DFT results

Q: What does rev-vdW-DF2 give for a Si atom occupying a Ga lattice site (5-fold site) in Ga3NiPt4La2 (C222, No. 21) (1 in every 9 substituted) (remark: doubtful: it includes the strain energy of another functional's geometry)?
A: The substitutional energy is -0.52 eV.

Q: What does r²SCAN give for Ag substituting for Y in YSi2 (P6/mmm) (1 in 8)?
A: The substitutional energy is 3.75 eV.

Task: estimate the PET-OMat-S (machine-learned potential) result for a Pd atom occupying an Au lattice site in Au2Ti (I4/mmm, No. 139) (1 in every 18 substituted).
Answer: substitutional energy -0.50 eV

Q: What does r²SCAN give for a Ni atom occupying a Co lattice site in CoRh7 (Fm-3m, No. 225) (1 in every 4 substituted) (remark: not the ground state)?
A: The substitutional energy is 0.03 eV.

Q: What does HSE give for a Ta atom occupying a W lattice site in AlWO4 (Cmmm, No. 65) (1 in every 4 substituted) (remark: doubtful: the cell's symmetry or starting geometry may have kept it from a lower structure)?
A: The substitutional energy is -3.01 eV.

Task: estimate the GGA-PBEsol result for a Pt atom occupying an Ag lattice site (11-fold site) in Ag7Au2 (P-62m, No. 189) (1 in every 21 substituted).
Answer: substitutional energy -0.01 eV

Task: estimate the HSE result for a Si atom occupying an O lattice site in rhombohedral barium titanium oxide (1 in every 21 substituted).
Answer: substitutional energy 9.93 eV

Task: estimate the PET-OMat-S (machine-learned potential) result for a Fe atom occupying a Ru lattice site in RuTaP (Pnma, No. 62) (1 in every 8 substituted).
Answer: substitutional energy -0.05 eV

Q: What does BEEF-vdW give for La substituting for Ba in Ba2MgPd4In3 (C222) (1 in 6) (remark: doubtful: it includes the strain energy of another functional's geometry)?
A: The substitutional energy is -0.05 eV.

Q: What does r²SCAN give for a P atom occupying a Se lattice site (site 2 of 3) in Cd3Se2Te (Fdd2, No. 43) (1 in every 8 substituted)?
A: The substitutional energy is 2.17 eV.

Q: What does BEEF-vdW give for Zn substituting for Au (12-fold site) in Au7Cu2 (P-62m) (1 in 21)?
A: The substitutional energy is -0.51 eV.

Task: estimate the N12 result for an Y atom occupying a Hf lattice site in NiHfP (Pnma, No. 62) (1 in every 8 substituted) (remark: doubtful: it includes the strain energy of another functional's geometry).
Answer: substitutional energy 0.52 eV